At the r²SCAN+rVV10 level, EtNH2 adsorbed on hydroxylated monoclinic ZrO2(-111), with 4.5 bridging OH per nm² (associative (non-dissociative) adsorption at 0.75 nm⁻²) shows a shortest N-Zr bond length between adsorbate and surface of 2.43 Å, a d_min(H···O) for N-H···O hydrogen bonds donated by the adsorbate of 2.11 Å, a maximum adsorption-induced C–N bond length change of 0.015 Å and a maximum adsorption-induced N–H bond length change of 0.010 Å.